According to DFT (r2SCAN), Ag4Zn2Si2S5O3 in P1 has an average volume per atom of 18 Å^3/atom.
At the PET-OMat-S (machine-learned potential) level, the (0001) face of hcp hafnium metal (film 17.7 angstroms in thickness) shows a surface energy of 1.8 J/m^2.
According to DFT (r2SCAN), Zr substituting for Hf in HfIr3 in Pm-3m (1 in 8) has a density of electronic states g(E) within roughly 0.4 eV on either side of the Fermi level of 0.706 states/eV per atom.
According to PBE+D3(BJ), In₄Se₃S in Cm has a hole eff. mass (directional harmonic avg.) of 0.131 m_0.
According to PET-OMAD-S (machine-learned potential), the (100) face of SiWO₄ in Cmmm (film 9.5 angstroms in thickness) has a surface energy of 1.9 J/m^2.
According to DFT (PBEsol), the (110) face of chalcopyrite silver gallium diselenide (film 6.3 angstroms in thickness) has a mean nearest-neighbour distance of 2.412 Å and a slab thickness between the outermost nuclei of 4.985 Å.
According to revTPSS, the (001) surface of GeSi3 in Cmcm (7.8 Å film, hydrogen-capped) has an electron affinity χ of 3.5 eV.
At the DFT (PBE) level, In₃AlGa₂N₆ in C2/m shows an average nearest-neighbor distance around Al (CN = 6) of 2.122 Å and an average nearest-neighbor distance around Ga (CN = 6) of 2.172 Å.
According to DFT (PBEsol), the (111) face of Cu3Au-type TiZn₃ (film 6.7 angstroms in thickness) has a density of electronic states g(E) within roughly 0.2 eV on either side of the Fermi level of 0.901 states/eV per atom.
According to r2SCAN+D3(BJ), a neutral Se vacancy (next to 3 Ti) in TiSnS₂Se₂ in P3m1 (24-site supercell) has a total spin magnetic moment of the cell of 1.997 μ_B and a highest spin moment of any atom of 0.590 μ_B.
At the DFT (LDA) level, Mo₂WSn₆ in C222 shows a Hill shear modulus of 82.41 GPa, a modulus of elasticity (Hill average) of 208.8 GPa, a largest normal-mode wavenumber at the simulation cell's Brillouin-zone center of 215.9 cm^-1, an alloy formation enthalpy from the P6222 parent compounds MoSn₂ and WSn₂ of -2.635 meV/atom, a Poisson's ratio (Voigt–Reuss–Hill average) of 0.267 and a longitudinal sound velocity v_l (polycrystalline) of 4.918 km s⁻¹.
According to DFT (PBE), the (112̄0) face of HfTaN₂ in P6̄m2 (film 6.0 angstroms in thickness) has a calculated E_gap of 0.0 eV.
According to DFT (PBE), Si₄GeC₃ in P4̄3m has a largest normal-mode wavenumber at the simulation cell's Brillouin-zone center of 635.9 cm^-1 and an alloy formation enthalpy from the F4̄3m parent compounds SiGe and SiC of 408.1 meV/atom.
At the DFT (r2SCAN) level, the (001) surface of LiTiO2 in I41/amd (4.2 Å film) shows a calculated E_gap of 0.0 eV.
According to DFT (PBEsol), SnPb₂GeSe₂S₂ in Pm has an average volume per atom of 26 Å^3/atom.
At the DFT (PBEsol) level, the (10-10) surface of wurtzite CuCl in P63mc (9.7 Å film) shows an ionization potential (IP) of 5.4 eV.